Computed values

PBE predicts that a sheet of Ti2SeS3 has an electron affinity of 5.83 eV.

PBE gives the (110) facet of TiSnS4 [Imma] (10.2 Å thick film) an electron affinity of 5.41 eV.

LDA gives the (111) facet of cubic barium chloride (8.4 Å thick film) an electron affinity of 1.94 eV.

As measured, SiO2 (amorphous) has an electron affinity of 0.9 eV (298 K). PBE+D3 gives the (0001) facet of quartz (silica) [P3221] (14.7 Å thick film) an electron affinity of 4.74 eV.

r2SCAN predicts that the (11-20) surface of LiCuS [P63/mmc] (5.8 Å film) has an electron affinity of 3.11 eV.

r2SCAN gives the (100) facet of ordered Sc0.75Al0.25N [I4/mmm] (6.6 Å thick film) an electron affinity of 2.74 eV.

PBEsol gives the (11-20) facet of Ga3PAs2 [P3m1] (5.9 Å thick film) an electron affinity of 4.93 eV.

LDA predicts that the (0001) facet of ilmenite magnesium metastannate (13.9 Å thick film) has an electron affinity of 3.23 eV.

Measurements on SnO (P4/nmm) find an electron affinity of 3.8 eV (printed film about 4 nm thick, UPS). PBE+D3 predicts that a 2D sheet of romarchite (tin monoxide) (layer count 4) has an electron affinity of 3.94 eV.

LDA gives the (100) surface of GeSi5 [Imm2] (7.8 Å film, hydrogen-capped) an electron affinity of 3.72 eV.

PBE predicts that the (010) facet of ordered Hf0.5Ti0.5S2 [Pc] (6.2 Å thick film) has an electron affinity of 5.33 eV.

LAK gives the (11-20) facet of NaNCO [R3m] (3.5 Å thick film) an electron affinity of 1.47 eV.

LDA gives the (11-20) facet of ordered PbS0.5Se0.5 [R-3m] (8.6 Å thick film) an electron affinity of 3.65 eV.

r²SCAN+rVV10 predicts that a 2D sheet of As (arsenic) [Cmce] (1L) has an electron affinity of 3.88 eV.

PBEsol predicts that the (100) facet of TiSiO4 (titanium orthosilicate) [Cmmm] (6.2 Å thick film) has an electron affinity of 4.62 eV.

PBE+D3(BJ) gives a 2D sheet of SiP (silicon phosphide) an electron affinity of 4.10 eV.

HSE06 gives the (11-20) facet of AlBN2 [P3m1] (8.6 Å thick film) an electron affinity of 2.08 eV.

r2SCAN predicts that a (110)-oriented slab of CsI (cesium iodide) (roughly 10 angstroms thick) has an electron affinity of 1.18 eV.

Experimentally, CdS (P63mc) has an electron affinity of 4.5 eV. PBEsol gives the (11-20) facet of wurtzite cadmium sulfide [P63mc] (10.3 Å thick film) an electron affinity of 4.33 eV.

HSE06@PBE gives the (110) surface of Si2N2O [Cmc21] (14.2 Å film) an electron affinity of 2.40 eV.

PBE gives the (010) facet of InAlO3 [Cc] (9.2 Å thick film) an electron affinity of 4.52 eV.

HSE06 gives the (11-20) facet of Na3ClI2 [P-3m1] (8.8 Å thick film) an electron affinity of 2.13 eV.

Experimentally, Ta2O5 (phase not stated) has an electron affinity of 3.3 eV. PBE predicts that the (100) surface of Ta2O5 [Cmmm] (9.7 Å film) has an electron affinity of 3.83 eV.

rev-vdW-DF2 gives a 2D sheet of BAs (boron arsenide) [P63/mmc] (1L) an electron affinity of 4.26 eV.